crystal & space group & theory & ΔH_f [eV atom⁻¹] & experiment \\
\hline
Cs2ThCl6 & P-3m1, trigonal & DFT (PBE) & -2.23 & formation enthalpy -508.7 kcal/mol (298 K, solution calorimetry) \\